HSE predicts that Zr substituting for Sc (6-fold site) in Sc2CoSiGe (C2/m) (1 in 12) has an electronic DOS in a window of about ±0.4 eV centered on the Fermi energy of 0.411 states/eV per atom.
r2SCAN-L predicts that RuO2 (P42/mnm) has an electronic DOS in a window of about ±0.4 eV centered on the Fermi energy of 0.662 states/eV per atom.
OFR2 predicts that Au substituting for Cr in Cr3Ge (Pm-3n) (1 in 24) has an electronic DOS in a window of about ±0.4 eV centered on the Fermi energy of 0.857 states/eV per atom.
vdW-DF-C09 gives LaPd2O4 (I41/a) an electronic DOS in a window of about ±0.4 eV centered on the Fermi energy of 0.558 states/eV per atom.
r²SCAN gives vanadium-site molybdenum in L21 VNi2Ga (sublattice concentration 1/8) an electronic DOS in a window of about ±0.4 eV centered on the Fermi energy of 0.851 states/eV per atom.
HSEsol gives a neutral Mo vacancy (site 4 of 4) in TaMo4N5 (Amm2) (50-atom cell) an electronic DOS in a window of about ±0.4 eV centered on the Fermi energy of 0.350 states/eV per atom.
mBEEF predicts that Hf4SbAs2P (P-6m2) has an electronic DOS in a window of about ±0.4 eV centered on the Fermi energy of 0.267 states/eV per atom.
optB86b-vdW predicts that Hf3Zr4TiN8 (P3m1) has an electronic DOS in a window of about ±0.4 eV centered on the Fermi energy of 0.283 states/eV per atom.
r²SCAN gives a neutral Ag vacancy in LaNiAgSi2 (P4/nmm) (30-atom cell) an electronic DOS in a window of about ±0.4 eV centered on the Fermi energy of 0.399 states/eV per atom.
DFT-LDA predicts that Zr2Se (P63/mmc) has an electronic DOS in a window of about ±0.4 eV centered on the Fermi energy of 0.631 states/eV per atom.
GGA-PBEsol gives Y4SbBi3 (P2/c) (remark: doubtful) an electronic DOS in a window of about ±0.4 eV centered on the Fermi energy of 0.159 states/eV per atom.
HSE gives MnNi5Zn6 (Immm) an electronic DOS in a window of about ±0.4 eV centered on the Fermi energy of 0.251 states/eV per atom, a spin polarisation near the Fermi level of -11.12 % and a maximum local spin moment of 4.077 Bohr magnetons.
GGA-PBEsol gives a neutral vacancy on the silver sublattice in Co2AgAl4 (R-3m) (28-site supercell) an electronic DOS in a window of about ±0.4 eV centered on the Fermi energy of 0.609 states/eV per atom, a spin polarisation near the Fermi level of -20.10 %, a total magnetization of the cell of 4.499 Bohr magnetons and a maximum local spin moment of 0.617 Bohr magnetons.
r2SCAN+D3(BJ) predicts that tellurium-site antimony (site 1 of 4) in VTe2 (P-6m2) (12.5% Sb doping) has an electronic DOS in a window of about ±0.4 eV centered on the Fermi energy of 0.501 states/eV per atom, a spin polarisation near the Fermi level of 32.56 %, a total magnetization of the cell of 4.832 Bohr magnetons and a maximum local spin moment of 1.706 Bohr magnetons.
OFR2 predicts that PtCuAl6 (Pmmm) has an electronic DOS in a window of about ±0.4 eV centered on the Fermi energy of 0.323 states/eV per atom.
r²SCAN predicts that a neutral vacancy on the nickel sublattice (site 5 of 5) in FeNi14Si (P4/mmm) (32-site supercell) has an electronic DOS in a window of about ±0.4 eV centered on the Fermi energy of 0.959 states/eV per atom, a spin polarisation near the Fermi level of -63.66 %, a total magnetization of the cell of 22.83 Bohr magnetons and a maximum local spin moment of 3.189 Bohr magnetons.
r²SCAN gives a neutral vacancy on the hafnium sublattice in HfNi2As2 (P-3m1) (30-site supercell) an electronic DOS in a window of about ±0.4 eV centered on the Fermi energy of 0.589 states/eV per atom.
DFT-LDA predicts that arsenic-site phosphorus (site 1 of 3) in Zr2CuAs4 (P-4m2) (sublattice concentration 1/16) has an electronic DOS in a window of about ±0.4 eV centered on the Fermi energy of 0.264 states/eV per atom.
SCAN predicts that trigonal BaSi2 has an electronic DOS in a window of about ±0.4 eV centered on the Fermi energy of 0.278 states/eV per atom.
r2SCAN+rVV10 gives vanadium-site tin in VW2 (I4/mmm) (sublattice concentration 1/9) an electronic DOS in a window of about ±0.4 eV centered on the Fermi energy of 0.571 states/eV per atom.
HSE gives oxygen-site hydrogen (next to 2 Cu) in Ba2CuO3 (Immm) (sublattice concentration 1/15) (remark: doubtful: the cells may differ in a second way, such as a distortion that only some of them made, so their differences needn't come from the stated change) an electronic DOS in a window of about ±0.4 eV centered on the Fermi energy of 0.013 states/eV per atom.
HISS predicts that a neutral Ni-on-Ag antisite (site 7 of 8) in NiAg8In5 (Pm) (28-atom cell) has an electronic DOS in a window of about ±0.4 eV centered on the Fermi energy of 0.279 states/eV per atom.
MS1 predicts that zirconium-site antimony in cubic ZrN (sublattice concentration 1/16) has an electronic DOS in a window of about ±0.4 eV centered on the Fermi energy of 0.304 states/eV per atom.
GGA-PBEsol gives tantalum-site manganese in Hf2TaAu (P4/mmm) (sublattice concentration 1/8) an electronic DOS in a window of about ±0.4 eV centered on the Fermi energy of 0.927 states/eV per atom.